formula	space group	system	theory	remark	result
rhenium (Re)	P6₃/mmc	in shear on (0001) along [1-100], other stresses relaxed	DFT-r2SCAN	in r2SCAN the structure is unstable, or nearly so, even before it's strained	shortest interatomic distance d(Re–Re) at the highest stress for pairs that were neighbours before straining 2.62 Å; max. Re-Re interatomic distance at max. stress (zero-strain neighbor list) 2.98 Å
the reaction HCOOH* → HCOO* + H* on Ru(10-15) precovered with 1.2 chd per nm²	-	1.69 nm² cell, chd: 1,3-cyclohexadiene	RPBE//rev-vdW-DF2	the clean surface's cell may differ in width	change in apparent activation energy relative to the clean surface, both measured from the gas phase -0.02 eV
an O vacancy with added N near the interface of SiO2 on Si(001) (model 2)	-	0.8 Å into the Si from interface 1	HISS	one site in one model; shallow levels aren't counted; includes a wider rearrangement of the stack; its depth differs with its charge	thermodynamically stable charge state with the Fermi level at the Si valence band maximum 1 e; defect charge state with the Fermi level at the Si conduction band edge 0.00 e
a-SiO₂ (4.1 OH/nm²)	-	band of the bend of OH bonded to Si (the highest in wavenumber of 3 such; one mode per cell) at the reacting site before the step O-H* + (O)2Hf(C5H5)(NMe2)* → (O)3Hf(C5H5)* + HNMe2 (earlier: HfCp(NMe2)3 binds at O-H and loses NMe2 as HNMe2, then the grafted group loses NMe2 as HNMe2 to another O-H), 1.5 nm² cell	DFT-PBEsol	not checked against measurements; one small patch, and a learned potential made the glass; rough, from few k-points	integrated IR absorption intensity per cell, summed over both in-plane polarisations 82 km/mol
α-Al₂O₃(0001) (hydroxylated, bridging OH: 15.3 nm⁻²)	-	band of the bend of OH bonded to two Al and Zn (mixed with the bend of OH bonded to two Al; the highest in wavenumber of 3 such; one mode per cell) at the reacting site after the step O-SiMe3* + ZnEt2 → O-ZnEt* + SiMe3Et (earlier: SiMe3(NMe2) binds at O-H and loses NMe2 as HNMe2), 1.4 nm² cell	r²SCAN+rVV10	the product may have lower forms	relative contribution of the named vibration to the band 63 %
additional N atom in a-Ru₇₂B₂₈	-	in one cell, at the most stable site, with nearby atoms Ru 1.98, Ru 1.99, Ru 2.02, Ru 2.03, Ru 2.05 Å away	DFT-r2SCAN	a most stable site has a host atom moved to another place, and a lower one may have been missed; a learned potential made the glass	nitrogen vibrational wavenumber in the fixed host (lowest of three modes) 492 cm-1; vibrational wavenumber of N in the frozen host (intermediate of three modes) 551 cm-1; nitrogen vibrational wavenumber in the fixed host (highest of three modes) 632 cm-1
SiH4 adsorbed on Si-terminated IrSi(011) (axes b < a < c) precovered with 2.5 CH2CHCH2 per nm²	-	1.57 nm² cell	r²SCAN+rVV10//rev-vdW-DF2	the same calculation in rev-vdW-DF2 missed its lab check on clean surfaces; an adsorbed state may be short-lived	shift in adsorption energy vs. the clean surface (positive if weaker) 0.04 eV
V-substituted 2H-MoTe₂ (P63/mmc, 3.12% of Mo replaced, N_V = 4.1×10²⁰ cm⁻³)	-	bulk layered crystal, periodic array of neutral dopants, at the undoped r2SCAN+rVV10 lattice, no spin-orbit coupling	LAK on r²SCAN+rVV10 geometries	not checked against measurements; the sampled k-points may miss some valleys	Fermi energy measured down from the top of the valence band in the dopant-free host with as many holes and a uniform neutralizing background 0.106 eV